O interstitial near the amorphous Hf0.5Zr0.5O2/amorphous SiO2 interface, on the a-Hf0.5Zr0.5O2 side, 5.8 Å from interface 2, bonds: 2 O at charge +2, 1 Hf and 2 Zr at charge -2 by TASK (remark: one site in one model; the glass itself may hold the carrier; the defect moves or rebonds away from this site; not converged with the cell's size; its depth differs with its charge; the same calculation in HSE06 missed its lab check) → (0/-2) charge transition level above the VBM of amorphous Hf0.5Zr0.5O2 0.93 eV
Al(CH3CH(CH2)CH3)Cl2 adsorbed on Al/Cu-terminated η2-CuAl(001) (axes b < c < a) by rev-vdW-DF2 (remark: this method missed its lab check) → chemisorption or physisorption energy (negative if bound) -2.23 eV, reaction energy to form it from solid aluminum and gaseous CH4, HCl and H2 -1.84 eV
Bi-doped Si3Ge (P-4m2, 0.521% of Si sites substituted, 1.9×10²⁰ cm⁻³), ordered alloy, periodic neutral dopants, site beside 2 Si and 2 Ge, undoped r2SCAN lattice, site symmetry mm2 by DFT-r2SCAN (remark: not checked against measurements; another form is close in energy, and other methods may prefer it) → interatomic distance from Bi averaged over its first nearest neighbors (1NN) 2.651 Å, minimum nearest-neighbour distance of Bi 2.632 Å, maximum nearest-neighbor (NN) distance d_max of Bi 2.671 Å, displacement of the Bi atom from its ideal lattice site 0.01 Å, mean nearest-neighbour distance at the substitution site in the pristine host 2.379 Å
the aqueous cleavage of the Al-N bond of [Al(OH)3-NH2]⁻ (a cluster model of AlN in an alkali) by HF, 3 further explicit waters, etchant at 1 mol/L, a path on which the metal first binds the new group by DLPNO-CCSD(T)/CBS//B3LYP-D4 plus ωB97M-V/SMD solvation (remark: this method missed its lab check; includes the metal's uptake of water; the metal may hold too few waters) → Gibbs free energy of the reactant complex relative to the separated reactants at 25 °C -70.2 kJ mol⁻¹
In-Ga-O in the amorphous phase (In:Ga at. ratio 2:1), In atom (with a share of the trapped electrons; neighbours O at 2.12, 2.19, 2.26, 2.45 and 2.65 Å; nearest metal Ga at 2.79 Å; 1.64 Å from the defect) at an O vacancy (charge 0; the missing O was bonded to 2 In and 1 Ga; nearest metals In at 1.6 Å, Ga at 1.7 Å, In at 2.6 Å, In at 3.3 Å and In at 3.6 Å) by DFT-r2SCAN (remark: a learned potential made the glass) → sphere-projected s population difference for the same atom (defective minus defect-free) 0.10
freestanding HfO2 membrane with (001) faces and 6 cation layers, derived from the monoclinic P21/c polymorph, 2×1 cell, bare, 1 Mg on Hf sites and 1 O vacancy per 53 Å² cell, dopants in the outermost cation layer by r2SCAN+rVV10 (remark: not checked against measurements) → Mg dopant solution energy vs. rock-salt MgO taken in and monoclinic HfO2 expelled -0.083 eV per Mg, vacuum-level step change ΔΔE_vac (doped minus undoped, dopant side minus opposite side) -0.54 eV
In-Ga-O in the amorphous phase (In:Ga at. ratio 3:1), O atom (bonded to 4 In; 3.51 Å from the defect) at an O vacancy with one H 3.7 Å away (charge -1; as H on metal; the missing O was bonded to 2 In and 1 Ga; the metals nearest to the vacant site are In at 2.0 Å, In at 2.0 Å, In at 3.4 Å, In at 3.4 Å and In at 3.5 Å) by DFT-r2SCAN (remark: not checked against measurements; a learned potential made the glass; metals trap two of the electrons, and in HSE06 such forms are almost never as stable as charge +1; without the cell's charged background, about 0.2 eV higher per unit of positive charge; with the core hole its sign may differ) → initial-state O 1s binding energy relative to the average for oxygen in the defect-free film 0.48 eV, ΔEB(O 1s, initial state) with respect to the same site in the defect-free cell 0.06 eV
Si-terminated C49-TiSi2(021) with Br in place of one Si atom 5.1 Å below the surface, a < c < b setting by r2SCAN+rVV10 on rescaled rev-vdW-DF2 geometries (remark: the same calculation in rev-vdW-DF2 missed its lab check on pure metals; the real surface would probably be partly covered by its own adatoms) → energy to replace one silicon atom with bromine, referred to gaseous HBr less half a molecule of H2 and to solid silicon 2.93 eV
cubic diamond (C), N–Ge complex (N_{C}–Ge_{C}), Cs-symmetric defect, net charge 0 by RPBE at r2SCAN's lattice → ⟨d(N–C)⟩ over 2 C neighbors of the defect N 1.430 Å
transition state for the gas-phase protolysis reaction TaBr4F + HF → TaBr3F2 + HBr, via the spin-singlet route by ωB97X-D3(BJ) → imaginary-mode wavenumber (magnitude) 714 cm^-1, Hirshfeld partial charge summed over the first reactant's atoms 0.03 e
Ir (space group Fm-3m, #225), [001]-oriented step edge on the (110) face, not reconstructed, height of one monolayer by r2SCAN+rVV10 on rescaled PBEsol geometries (remark: this method missed its lab check; not converged with the slab's thickness or the k-mesh) → isolated-step energy per unit length (extrapolated from terrace widths of 4.1 to 14.9 Å) 75.2 meV/Å
fluorinated (110) face of rutile-phase GeO2 with, per square nanometer, 5.6 terminal and 5.6 bridging fluorine atoms and an additional 1.9 adsorbed HF, in-plane supercell area: 1.07 nm2 by r2SCAN+rVV10 (remark: from a provisional projection; sensitive to the slab's thickness) → F-H ICOHP (avg.), added F attached to 1 H -9.32 eV, average F–H ICOBI of added F atoms coordinated to 1 H 0.67